Calculated properties

Task: estimate the DFT (PBEsol) result for a (10-10)-oriented surface of Ga4In2As3Sb3 [P31m] (19.1 Å film).
Answer: calculated bandgap energy 0.27 eV

Q: What does hybrid DFT (HSE06) give for VLi2F6 [P4_2/mnm]?
A: The calculated electronic gap between occupied and empty levels is 3.437 eV and the maximum spin magnetic moment on a single atom is 0.966 Bohr magnetons.